When K2TlUBr8 (space group P2/m) is calculated with HSE06, the calculated direct band gap is 1.07 eV. We ran HSE06 on CaPtIrO6 (space group P-31c) and found that its calculated direct band gap is 1.64 eV. We ran HSE06 on TlSr2TaO6 (space group P21/c) and found that its calculated direct band gap is 4.14 eV, its calculated band gap with SOC is 3.71 eV and its calculated direct band gap with SOC is 4.14 eV. We ran HSE06 on KCdScCl6 (space group P-31c) and found that its calculated direct band gap is 5.28 eV and its calculated band gap with SOC is 5.25 eV. We ran HSE06 on Ca2RhO4 (space group Cmmm) and found that its calculated direct band gap is 1.59 eV. We ran HSE06 on LiGa(SO4)2 (space group C2/m) and found that its calculated direct band gap is 6.71 eV and its calculated band gap with SOC is 6.47 eV. We ran r2SCAN+rVV10 on Ag2Te3S (space group Cc) and found that its calculated direct band gap is 0.25 eV and its calculated band gap with SOC is 0.00 eV. We ran HSE06 on C4H11BBrF4N (space group P21/m) and found that its calculated direct band gap is 6.70 eV and its calculated band gap with SOC is 6.64 eV. We ran HSE06 on Ba2TeF2 (space group I4/mmm) and found that its calculated direct band gap is 3.22 eV, its calculated band gap with SOC is 2.93 eV and its calculated direct band gap with SOC is 2.94 eV. When AcCuZr2N4 (space group Cmcm) is calculated with HSE06, the calculated direct band gap is 0.88 eV, the calculated band gap with SOC is 0.83 eV and the calculated direct band gap with SOC is 0.87 eV. We ran r²SCAN on Pr2CrO6 (space group C2/c) (remark: 4f levels left out) and found that its calculated direct band gap is 2.06 eV. When Rb2SBr6 (space group Fm-3m) is calculated with HSE06, the calculated direct band gap is 2.35 eV and the calculated band gap with SOC is 1.91 eV. We ran HSE06 on NbTeS4 (space group P-1) and found that its calculated direct band gap is 1.18 eV, its calculated band gap with SOC is 1.06 eV and its calculated direct band gap with SOC is 1.21 eV. We ran HSE06 on Cs4KCuSb2 (space group R-3m) and found that its calculated direct band gap is 1.58 eV, its calculated band gap with SOC is 1.24 eV and its calculated direct band gap with SOC is 1.43 eV. When Ba2V4Te3O18 (space group C2/c) is calculated with HSE06, the calculated direct band gap is 4.25 eV, the calculated band gap with SOC is 4.18 eV and the calculated direct band gap with SOC is 4.23 eV. We ran HSE06 on MnZrBr6 (space group P-31c) and found that its calculated direct band gap is 3.42 eV. We ran HSE06 on C14H20CoN18S2 (space group P-1) and found that its calculated direct band gap is 3.74 eV. When K2MgMnBr6 (space group P21/c) is calculated with r2SCAN+U+rVV10, the calculated direct band gap is 4.03 eV. When Nd3CuGeSe7 (space group P63) is calculated with HSE06 (remark: 4f levels left out), the calculated direct band gap is 2.16 eV. We ran HSE06 on RbKNaCl3 (space group P21/m) and found that its calculated direct band gap is 6.02 eV and its calculated band gap with SOC is 6.01 eV. When NH4NaMnP2O7·3H2O (space group Cc) is calculated with HSE06, the calculated direct band gap is 5.36 eV. When BaLaSb2Se6 (space group P21/c) is calculated with HSE06, the calculated direct band gap is 1.60 eV, the calculated band gap with SOC is 1.05 eV and the calculated direct band gap with SOC is 1.56 eV. When RbPuBrCl3 (space group C2/m) is calculated with HSE06, the calculated direct band gap is 3.30 eV. We ran r²SCAN on Li2Pb3HfS6 (space group C2/m) and found that its calculated direct band gap is 1.94 eV and its calculated band gap with SOC is 1.32 eV. When CrSnRuO6 (space group P42nm) is calculated with r2SCAN+U, the calculated direct band gap is 0.19 eV and the calculated band gap with SOC is 0.07 eV. We ran HSE06 on C18H18N2O8 (space group P-1) and found that its calculated direct band gap is 4.06 eV and its calculated band gap with SOC is 4.06 eV. When SrLa2O4 (space group Fd-3m) is calculated with HSE06, the calculated direct band gap is 5.14 eV and the calculated band gap with SOC is 5.12 eV. When ordered Hg0.75Zn0.25Te (space group I-42m) is calculated with HSE06, the calculated direct band gap is 0.47 eV, the calculated band gap with SOC is 0.17 eV and the calculated direct band gap with SOC is 0.17 eV. When BiAlTe3 (space group P21/m) is calculated with HSE06, the calculated direct band gap is 0.65 eV, the calculated band gap with SOC is 0.23 eV and the calculated direct band gap with SOC is 0.26 eV. We ran HSE06 on Ca3SeF3 (space group R-3) and found that its calculated direct band gap is 1.89 eV and its calculated band gap with SOC is 1.59 eV. We ran HSE06 on Sc(NH3)3Cl3 (space group P-1) and found that its calculated direct band gap is 5.83 eV and its calculated band gap with SOC is 5.79 eV. When C6H8K2O8 (space group P21/c) is calculated with HSE06, the calculated direct band gap is 6.69 eV and the calculated band gap with SOC is 6.65 eV.